Computed values

[DFT-r2SCAN] CsRb3HFBr2 [Pm]: ΔHf = -1.8 eV per atom
[DFT (LDA)] CsKNaSb [P-3m1]: ΔHf = -0.5 eV per atom
[DFT-r2SCAN] Zn6S2TeSe3 [P1] (remark: without LO-TO splitting): ω_max(Γ) = 308 1/cm
[DFT-HSE06] LiRuF6 [P312], +2.4% biaxial (0001) strain at constant perpendicular cell length (remark: without LO-TO splitting): ω_max(Γ) = 669 1/cm
[DFT-r2SCAN] Ba3STe2 [P-3m1]: reciprocal of the direction-averaged inverse hole effective mass = 0.510 m_0
[vdW-DF-C09] MoV3C4 [Pmm2]: N(E) within ~0.2 eV of EF = 0.749 states/eV per atom
[DFT-r2SCAN] Au2AgCd [P4/mmm]: mean atomic volume = 18 Å3/atom
[DFT-HSE06] Hf2WB2 [P4/mbm], at the lattice parameters of Ta2WB2: N(E) within ~0.2 eV of EF = 0.335 states/eV per atom
[PET-OMat-S (machine-learned potential)] Au3Sn6BiSb2 [C2/m], uniaxial [001] strain of -1.5%: mean atomic volume = 27 Å3/atom
[DFT-r2SCAN] ordered MgTe0.75Se0.25 [P63mc]: ΔHf = -1.2 eV per atom
[DFT-PBEsol] Rb2Ag2ThS4 [C2/m]: lowest optical phonon frequency at Γ (imaginary shown as negative) = 53.57 1/cm, ε∞ (isotropic average) = 5.600, isotropically averaged refractive index n(λ → ∞) = 2.366
[revPBE0] AgCdAsS4 [I-4], at the lattice parameters of AgZnAsS4: theoretical min. direct gap = 3.412 eV
[HSEsol] LiSr2AgO4 [P4/mmm], +3% uniaxial strain along [001], other dimensions held: theoretical min. direct gap = 2.519 eV, energy difference ΔE with respect to the unstrained lattice = 6.418 meV atom⁻¹, uniaxial stress (+ tensile, − compressive) = 5.017 GPa
[DFT-PBEsol] Ba4SbTe2Br [I4/mmm]: C13 = 8.09 GPa, C33 = 61.51 GPa, C44 = 9.95 GPa, νH = 0.262, longitudinal wave velocity of the polycrystalline aggregate = 3.157 km s⁻¹, isotropic aggregate VS = 1.793 km s⁻¹
[HISS] Pb6SeSTe4 [C2/m] (remark: doubtful): electron effective mass m* = 0.15 m_0
[SCAN+rVV10] Ni2CuSn [I4/mmm], +1% (001) biaxial strain: N(E) within ~0.2 eV of EF = 0.545 states/eV per atom, average Fermi velocity = 5.333 10⁵ m/s, energy difference ΔE with respect to the unstrained lattice = 0.914 meV atom⁻¹, mean in-plane stress σ∥ (positive = tensile) = 0.396 GPa
[HSE12s+SOC] VPt [P4/mmm], -2% (001) biaxial strain: N(E) within ~0.2 eV of EF = 0.421 states/eV per atom, average Fermi velocity = 7.023 10⁵ m/s, energy difference ΔE with respect to the unstrained lattice = 21.32 meV atom⁻¹, mean in-plane stress σ∥ (positive = tensile) = -13.46 GPa
[DFT-PBEsol] ordered ScTe0.5Se1.5 [P1], -4.5% (010) biaxial strain: lowest optical phonon frequency at Γ (imaginary shown as negative) = 41.04 1/cm
[PBEsol+DMFT] TaFePtPd [I-4m2], -2% (001) biaxial strain: largest persistent d-electron local moment in the paramagnet = 1.935 μB, max. d-shell μ_inst = 2.360 μB, quasiparticle mass renormalisation = 3.696
[LDA+U] YLuVAsO8 [I-4m2]: VRH shear modulus G = 59.58 GPa, aggregate Young's modulus Y (VRH) = 158.5 GPa, C11 = 280.2 GPa, C12 = 54.81 GPa, C13 = 100.7 GPa, C33 = 346.6 GPa
[MACE-MPA-0 (machine-learned potential)] ordered Hg0.25Zn0.75S0.5Se0.5 [Pm], uniaxial [100] strain of +2% (remark: without LO-TO splitting): ω_max(Γ) = 286 1/cm
[SCAN+rVV10] wolframite-type MgWO4 [P2/c], +2% biaxial strain in the (001) plane, other dimensions held: energy difference ΔE with respect to the unstrained lattice = 8.368 meV atom⁻¹, mean in-plane stress σ∥ (positive = tensile) = 6.343 GPa
[DFT-PBEsol] ordered Sc0.75In0.25N [I4/mmm], uniaxial [001] strain of -1%: energy difference ΔE with respect to the unstrained lattice = 1.178 meV atom⁻¹, uniaxial stress (+ tensile, − compressive) = -3.175 GPa
[vdW-DF2] MgTaPt6 [Cmmm]: N(E) within ~0.4 eV of EF = 0.919 states/eV per atom, highest Γ-point phonon frequency of the simulation cell = 214.9 1/cm, mixing energy relative to TaPt3 and MgPt3 in the I4/mmm structure = -2.745 meV atom⁻¹
[TASK] In2GaP2Sb [Cm]: theoretical energy band gap = 0.8 eV
[DFT (LDA)] SnHgS2 [R3m]: mean atomic volume = 25 Å3/atom
[PBEsol+SOC] Hf2CTe [R-3m]: N(E) within ~0.2 eV of EF = 0.346 states/eV per atom, average Fermi velocity = 3.566 10⁵ m/s
[DFT-r2SCAN] ordered CaSi0.5Ge0.5O3 [Pmc21]: electron effective mass m* = 0.45 m_0
[DFT-PBEsol] wurtzite-derived BeSiN2, -1.6% (001) biaxial strain (remark: without LO-TO splitting): ω_max(Γ) = 955 1/cm
[vdW-DF-cx] SrCr2C2 [I4/mmm], +1% (001) biaxial strain: mean atomic volume = 14 Å3/atom
[PET-OMAD-S (machine-learned potential)] YCu3P2 [P-3m1]: mean atomic volume = 14 Å3/atom
[r2SCAN+SOC] Ta3Cr [P4/mmm], +1% (100) biaxial strain: N(E) within ~0.2 eV of EF = 1.195 states/eV per atom, average Fermi velocity = 4.088 10⁵ m/s, energy difference ΔE with respect to the unstrained lattice = 2.105 meV atom⁻¹, mean in-plane stress σ∥ (positive = tensile) = 2.265 GPa